Simulation summary

Q: What does optB86b-vdW give for monolayer boron phosphide on a polar monolayer of CuInP2Se6 (2×2 on 1×1 cells, the polar layer strained to fit, the polar layer's dipole towards boron phosphide, which lies on its side with the Cu) (remark: not checked against measurements)?
A: The valence-band maximum (VBM) vs. vacuum above the slab is -5.297 eV and the EC − E_vac,top is -4.458 eV.

Task: estimate the HSE06 on r2SCAN+rVV10 geometries result for bilayer MoSi2N4 in the parallel AbBcBbA BcCaCcB configuration (under a normal load of 2 GPa, stacking sequence read from the bottom, uppercase = anion) (remark: not checked against measurements).
Answer: VB edge position at Γ relative to E_vac on the upper side -5.631 eV, fraction of the VBM probability density in layer 1 from the bottom 94 %, fraction of the VBM probability density in layer 2 from the bottom 6 %, conduction band edge at K with respect to the vacuum level above the slab -3.474 eV, contribution of layer 1 from the bottom to the conduction band minimum 0.00 % and contribution of layer 2 from the bottom to the conduction band minimum 100 %

Q: What does optB86b-vdW give for a bilayer of GaSe-type GaInS2 (S-Ga-In-S from the bottom) on HfSe2 in AbC BccB stacking (sites lettered from the bottom, anions in capitals, strained to a common lattice) (remark: not checked against measurements)?
A: The valence-band maximum (VBM) vs. vacuum above the slab is -5.983 eV and the EC − E_vac,top is -5.508 eV.

Q: What does optB86b-vdW give for a bilayer of boron phosphide on WSSe (S-W-Se from the bottom) in AbA Cb stacking (stacking listed bottom to top, anions in uppercase, layers strained to a common in-plane lattice constant) (remark: not checked against measurements)?
A: The valence-band maximum (VBM) vs. vacuum above the slab is -4.976 eV and the EC − E_vac,top is -4.409 eV.